First-principles data

crystal	symmetry	functional	C<sub>44</sub> [GPa]	Poisson's ratio from the Hill-averaged bulk and shear moduli	polycrystalline P-wave velocity [km s⁻¹]	v<sub>t</sub> (polycrystal) [km s⁻¹]	Debye temperature (elastic) [K]
CuGa<sub>2</sub>Zr<sub>6</sub>	P-62m	MACE-MPA-0 (machine-learned potential)	50.69	0.333	4.783	2.394	295.2